Formula; Space group; System; Theory; Remark; Result
an isolated pair of neutral Br and Pd atoms; -; lowest electronic state found, relative to the separate atoms; scalar-relativistic Hartree-Fock; not checked against measurements; "E_int at R = 0.3 Å 9827.7 eV; E_int at R = 0.35 Å 6605.2 eV; E_int at R = 0.4 Å 4674.3 eV; E_int at R = 0.45 Å 3321.1 eV; E_int at R = 0.5 Å 2365.8 eV; E_int at R = 0.6 Å 1300.4 eV"
reaction MoO(acac)2(OH)* → MoO2(acac)2* + H* on Mo(110); -; acac: acetylacetonate; rev-vdW-DF2; the program warned about an electronic state; "length of the breaking O-H bond in the transition state 1.26 Å; magnitude of the imaginary frequency at the transition state in the rigid-slab approximation 1321 cm⁻¹; net Bader charge of the adsorbate at the transition state -3.15 e; ZPE correction to Ea,fwd -0.13 eV"
OH⁻ attack on SiH(SiH3)2–F (molecular model of silicon after a halogen etch) in water with rupture of the Si–F bond; -; plus 3 explicit H2O, etchant conc. 1 M, proceeding associatively; B3LYP-D4/C-PCM; "this method missed its lab check; rough, as its top isn't a saddle"; ΔG at 25 °C from the lower to the upper of the two points defining the ωB97M-V barrier 38.2 kJ mol⁻¹
monoclinic HfO2; P21/c; Mg on Hf's site, charge -1, spin 1/2, about C1 symmetry, nucleus: O with 2 Hf at 2.16 to 2.23 Å and 1 Mg at 2.17 Å, with the most spin; DFT-HSE06; this charge is never the stable one; "isotropic part of the ¹⁷O hyperfine tensor -44.4 MHz; anisotropic ¹⁷O hyperfine coupling constant b (A∥ = a + 2b) -127 MHz; CQ(¹⁷O) -15.0 MHz; EFG asymmetry parameter η 0.08; local spin population from Voronoi analysis 0.868 electrons; s contribution to the site's PAW-sphere spin magnetisation 0.012 electrons"
thermal ALD of RuSi on Ru/Si-terminated CsCl-type RuSi(110) from Ru(Me-amd)2(CO)2, then SiH3N(CH3)2; -; doses: 10 Pa for 2 s then 100 Pa for 10 s, with 5 s purges, Me-amd: N,N'-dimethylacetamidinate; a mean-field microkinetic model on rev-vdW-DF2 (worse than guessing on published processes); "this model missed its lab check; growth from the precursor alone may be false; the model has no sink for the precursor's carbon, so any that stays limits growth; no growth of RuSi, with solid C favoured; that may be false, as this functional puts deposition too far uphill; the precursor alone deposits more if its residues can form a compound"; "net growth per cycle (GPC) of Ru at 400 °C 0.082 atoms/nm²; net growth per cycle (GPC) of Si at 400 °C 0.12 atoms/nm²"
melt-quenched amorphous InGaZnO4 (quench rate 270 K/ps); -; "In atom (bonded to 5 O; 2.57 Å from the defect) at an O vacancy holding two H (charge +2; as one H on metal and a hydroxyl; the missing O was bonded to 3 Zn; nearest metals Zn at 1.8 Å, Zn at 2.2 Å, Zn at 2.5 Å, Zn at 3.2 Å and In at 3.7 Å)"; DFT-r2SCAN; "not checked against measurements; a learned potential made the glass; without the cell's charged background, about 0.2 eV higher per unit of positive charge; with the core hole its sign may differ"; "initial-state In 1s core-level shift (CLS) from the mean In binding energy in the defect-free film 0.18 eV; change in the atom's initial-state In 1s binding energy on introducing the defect 0.40 eV"
clean Si0.5Ge0.5(100)-p(2×2) with buckled dimers; -; reaction SiH3Me → SiH2Me* + H* (SiH3Me = methylsilane), slab cell with a surface area of 1.22 nm²; optB88-vdW//r²SCAN+rVV10; "r2SCAN+rVV10 missed its lab check on barriers; a lower path may exist; one random arrangement of the alloy"; "transition-state energy relative to the adsorbed state 0.50 eV; TS energy relative to separated reactants -0.06 eV"
extra tin atom in fluorosilicate glass (SiOF) with F content of 7%; -; q = +1, midgap Fermi level, mean over the most stable site in each supercell; DFT-r2SCAN; "not checked against measurements; the glass is a bond-switching model"; "formation energy with μ_Sn = E(bulk Sn) 2.10 eV; solution energy relative to an isolated Sn atom -1.03 eV"
amorphous In-Ga-Zn oxide (In:Ga:Zn = 2:2:1); -; Zn atom (bonded to 5 O at 1.99 to 2.14 Å), defect-free, quenched sample 5; HSE06 on r²SCAN geometries; "such values missed their lab check; a learned potential made the glass"; QCC C_Q for Zn-67 -12.0 MHz
a-SiO2 surface at a coverage of 4.1 OH/nm²; -; band of the symmetric C-H stretch of CH3 bonded to Si (2 modes per cell) at the reacting site after the step O-H* + SiMe3(NMe2) → O-SiMe2(NMe2)* + CH4, A_cell = 1.5 nm²; rev-vdW-DF2; "such values missed their lab check in r2SCAN+rVV10; one small patch, and a learned potential made the glass; the product may have lower forms"; ω_harm (intensity-weighted mean) 2945 cm⁻¹
adsorbate-free Si(001)-(2×1); -; reaction GeH4(g) → GeH3* + H* (dissociative adsorption) at neighbouring atoms of two dimers in one row (bare Si and bare Si), lateral cell area of 2.36 nm²; transition-state theory on rev-vdW-DF2//r²SCAN+rVV10; r2SCAN+rVV10 missed its lab check on barriers; "log10 r (r in s⁻¹ per free site), from the gas phase at 1 Torr and 400 °C 3.6; log10 r (r in s⁻¹ per free site), from the gas phase at 1 Torr and 600 °C 3.5; log10 r (r in s⁻¹ per free site), from the gas phase at 1 Torr and 800 °C 3.5; log10 r (r in s⁻¹ per free site), from the gas phase at 1 Torr and 1000 °C 3.5; log k (base 10, s⁻¹) referenced to the adsorbed state, T = 400 °C 10.5; log k (base 10, s⁻¹) referenced to the adsorbed state, T = 600 °C 10.9"
SiI2CH3* → CH3* + SiI2* on the Si-terminated C49-TiSi2(021) surface (a < c < b); -; -; r²SCAN+rVV10//rev-vdW-DF2; "the same calculation in rev-vdW-DF2 missed its lab check; further bonds break past the saddle"; activation barrier relative to the adsorbed reactant 1.60 eV